Calculated properties

Compound	Space group	Case	Functional	Remark	Result
threefold-coordinated Ga atom with one dangling bond and three N neighbours, near the interface between Al2O3 and Al0.25Ga0.75N(0001)	-	0.9 Å into the Al0.25Ga0.75N from interface 1, the Ga face, (0001), of Al0.25Ga0.75N against Al2O3, total charge 0, reaction: Ga• + H2O → Ga-OH + H	HSE06 + transition-state theory with a kT/h prefactor	one path at one site in one model; the released atom ends up bonded, not free; not checked against measurements	log10 of the backward rate constant in s⁻¹, including ZPE correction, at 125 °C 7.5; log10 of the backward rate constant in s⁻¹, including ZPE correction, at 400 °C 9.9
gaseous Ta(NtBu)(NEtMe)3	-	name: (tert-butylimido)tris(ethylmethylamido)tantalum (TBTEMT)	binary-encounter-Bethe (BEB) theory on Hartree-Fock orbitals with an ωB97M-V threshold	not checked against measurements; Hartree-Fock's electronic state may differ from DFT's	total electron ionization (EI) cross-section maximum 47.8 Å²; electron energy at the peak of the ionisation cross section 76 eV
amorphous InGaZnO4	-	O atom (bonded to 2 In and 1 Zn; 3.68 Å from the defect) at an O vacancy (charge 0; the missing O was bonded to 3 In; nearest metals In at 1.7 Å, In at 1.8 Å, In at 2.1 Å, Zn at 3.1 Å and In at 3.2 Å)	DFT-r2SCAN	such values missed their lab check; a learned potential made the glass	electric quadrupole coupling constant C_Q of the O-17 nucleus 3.51 MHz; η (EFG) 0.10
hexagonal V2AlC (vanadium aluminum carbide)	P63/mmc, No. 194	C-site Si	PBEsol on r²SCAN geometries	not checked against measurements	solution energy of Si relative to bulk Si and diamond 3.96 eV